First-principles data

With scalar-relativistic CCSD(T), we obtain for an isolated Ag⁰–Ag⁰ atom pair (head-on impact, CM-frame energies, lowest electronic state obtained) (remark: not checked against measurements) a distance of closest approach (at 1 eV) of 1.994 Å, a distance of closest approach (at 3 eV) of 1.891 Å, a distance of closest approach (at 10 eV) of 1.706 Å, a distance of closest approach (at 30 eV) of 1.485 Å and a distance of closest approach (at 100 eV) of 1.208 Å.
With scalar-relativistic LDA, we obtain for an isolated Be⁰–I⁰ atom pair (head-on impact, CM-frame energies, lowest electronic state obtained) (remark: not checked against measurements) a distance of closest approach (at 1 eV) of 1.597 Å, a distance of closest approach (at 3 eV) of 1.521 Å, a distance of closest approach (at 10 eV) of 1.356 Å, a distance of closest approach (at 30 eV) of 1.124 Å, a distance of closest approach (at 100 eV) of 0.825 Å and a distance of closest approach (at 300 eV) of 0.593 Å.
Calculations on an isolated pair of neutral F and Ge atoms (lowest electronic state found, head-on collision, by centre-of-mass energy) with scalar-relativistic CCSD(T) (remark: not checked against measurements) yield a distance of closest approach (at 1 eV) of 1.307 Å, a distance of closest approach (at 3 eV) of 1.266 Å, a distance of closest approach (at 10 eV) of 1.171 Å, a distance of closest approach (at 30 eV) of 1.030 Å, a distance of closest approach (at 100 eV) of 0.831 Å and a distance of closest approach (at 300 eV) of 0.615 Å.
With scalar-relativistic ωB97M-V, we obtain for an isolated I⁰–Hg⁰ atom pair (head-on impact, CM-frame energies, lowest electronic state obtained) (remark: not checked against measurements) a distance of closest approach (at 1 eV) of 2.220 Å, a distance of closest approach (at 3 eV) of 2.070 Å, a distance of closest approach (at 10 eV) of 1.837 Å, a distance of closest approach (at 30 eV) of 1.583 Å, a distance of closest approach (at 100 eV) of 1.294 Å and a distance of closest approach (at 300 eV) of 1.043 Å.